Computed values

Within r2SCAN+rVV10, a sheet of SiP is found to have an electron affinity χ of 4.5 eV.